Simulation summary

LDA gives C2Cl4N3P [Cmcm] (at 1.5 GPa) (remark: doubtful) an electron effective mass of 2.42 mₑ. r²SCAN+rVV10 gives Zn2PbHgS3Se [Cm] a ΔHf of -0.60 eV/atom. DD-PBE0 predicts that C6H18N8O6Te2 [P-1] has a calculated band gap of 4.32 eV. PBEsol gives Hf3Si3N8 [R3] a calculated smallest valence-to-conduction band gap at the same k-point of 2.721 eV. HISS gives Ta2ZrSiC4 [P3m1] (remark: without LO-TO splitting) an ω_max(Γ) of 752 cm⁻¹. PET-OMat-S+D3(BJ) (machine-learned potential) gives Na2GeN2 [C2/m] a G_VRH of 19.59 GPa, an E_VRH of 50.92 GPa, a VRH Poisson's ratio of 0.299, a longitudinal wave velocity of the polycrystalline aggregate of 4.734 km s⁻¹, a polycrystalline transverse sound velocity of 2.534 km s⁻¹ and an elastic Debye temperature θD of 334.7 K. v2-sregTM gives MnCo2Al [Fm-3m] (+1.6% biaxial strain in the (110) plane, other dimensions held) a N(E) within ~0.2 eV of EF of 0.530 states/eV per atom, a mean carrier speed at the Fermi energy of 1.663 10⁵ m/s, a spin polarization near the Fermi level of 79.52 % and a largest atomic spin magnetic moment of 2.643 μB. rev-vdW-DF2 predicts that SnZr3Se6Te2 [P1] (at 1 GPa) has a N(E) within ~0.4 eV of EF of 0.302 states/eV per atom. r²SCAN+D3(BJ) predicts that bismuth germanate (Bi4Ge3O12) [I4/mmm] (uniaxial strain ε = +3% along [110]) has a mean transverse normal strain of -1.010 %. HSE06 predicts that PbTl2Ge2Te4 [C2/m] has a calculated band gap of 0.67 eV. r²SCAN gives BiSnAu [C2] a N(E) within ~0.2 eV of EF of 0.434 states/eV per atom. GW (G₀W₀@r²SCAN) gives ordered W0.75Mo0.25O3 [I4mm] (uniaxial strain ε = +1.2% along [100]) an energy at which optical absorption first reaches 10 per micrometre of 2.238 eV, a reflectance R at λ = 589 nm of 26.03 %, a refractive index at 589 nm of 3.068, a refractive index at 193 nm of 1.233 and an imaginary refractive index (193 nm) of 1.170.